DFT results

When SnSeTe (P-3m1, trigonal) (on the lattice of TiSeTe) is calculated with optB88-vdW, the D(E) averaged from about 0.2 eV below to about 0.2 eV above E$_{F}$ is 0.445 states/eV per atom. We ran DFT (LDA) on CdV$_{2}$Te$_{4}$ (C2/m, monoclinic) and found that its D(E) averaged from about 0.2 eV below to about 0.2 eV above E$_{F}$ is 0.497 states/eV per atom, its degree of spin polarisation around E$_{F}$ is 81.70 % and its maximum local spin moment is 1.920 μ_B. We ran HSEsol+SOC on Ti3InN (Cmmm) and found that its D(E) averaged from about 0.2 eV below to about 0.2 eV above E$_{F}$ is 0.540 states/eV per atom. We ran DFT-PBEsol on W$_{2}$IrCo (I4/mmm, tetragonal) and found that its D(E) averaged from about 0.2 eV below to about 0.2 eV above E$_{F}$ is 0.486 states/eV per atom, its Fermi velocity averaged over the Fermi surface is 6.445 10⁵ m/s, its polycrystalline shear modulus in the Voigt-Reuss-Hill approximation is 164.9 GPa, its Young's modulus (Voigt–Reuss–Hill average) is 424.9 GPa, its elastic stiffness constant C$_{11}$ is 455.6 GPa and its elastic stiffness constant C$_{12}$ is 317.1 GPa. We ran DFT-r2SCAN on V$_{6}$Pd$_{2}$CuAu (Amm2, orthorhombic) (-1% uniaxial strain along [001]) and found that its D(E) averaged from about 0.2 eV below to about 0.2 eV above E$_{F}$ is 0.807 states/eV per atom, its strain-induced change in total energy is 0.264 meV per atom and its uniaxial tensile stress (negative in compression) is -0.865 GPa. We ran PBEsol+SOC on TaZnGaAl (I-4m2) and found that its D(E) averaged from about 0.2 eV below to about 0.2 eV above E$_{F}$ is 0.332 states/eV per atom and its Fermi velocity averaged over the Fermi surface is 5.506 10⁵ m/s. We ran DFT-HSE06 on ScHfO (P4/nmm, tetragonal) and found that its D(E) averaged from about 0.2 eV below to about 0.2 eV above E$_{F}$ is 0.497 states/eV per atom, its polycrystalline shear modulus in the Voigt-Reuss-Hill approximation is 78.79 GPa, its Young's modulus (Voigt–Reuss–Hill average) is 198.9 GPa, its elastic stiffness constant C$_{11}$ is 281.0 GPa, its elastic stiffness constant C$_{12}$ is 66.70 GPa and its elastic stiffness constant C$_{13}$ is 107.3 GPa. When SrGaP (P4/nmm, tetragonal) is calculated with OFR2, the D(E) averaged from about 0.2 eV below to about 0.2 eV above E$_{F}$ is 0.212 states/eV per atom. When MnPtNi$_{4}$ (Cmmm, orthorhombic) (+0.75% uniaxial strain along [100]) is calculated with DFT-r2SCAN, the D(E) averaged from about 0.2 eV below to about 0.2 eV above E$_{F}$ is 0.720 states/eV per atom, the degree of spin polarisation around E$_{F}$ is -49.86 %, the maximum local spin moment is 3.807 μ_B, the strain-induced change in total energy is 0.333 meV per atom and the uniaxial tensile stress (negative in compression) is 1.231 GPa. We ran DFT-r2SCAN on Sr$_{2}$ZrNbO$_{6}$ (Pm, monoclinic) (on the lattice of Sr2ZrTiO6) and found that its D(E) averaged from about 0.2 eV below to about 0.2 eV above E$_{F}$ is 0.251 states/eV per atom. We ran r2SCAN+rVV10+SOC on LaRhSi3 (I4mm) and found that its D(E) averaged from about 0.2 eV below to about 0.2 eV above E$_{F}$ is 0.335 states/eV per atom. When HfV$_{2}$SiC$_{4}$ (P3m1, trigonal) is calculated with DFT-PBEsol, the D(E) averaged from about 0.2 eV below to about 0.2 eV above E$_{F}$ is 0.446 states/eV per atom, the polycrystalline shear modulus in the Voigt-Reuss-Hill approximation is 26.68 GPa, the Young's modulus (Voigt–Reuss–Hill average) is 76.50 GPa, the elastic stiffness constant C$_{11}$ is 288.5 GPa, the elastic stiffness constant C$_{12}$ is 137.5 GPa and the elastic stiffness constant C$_{13}$ is 148.5 GPa.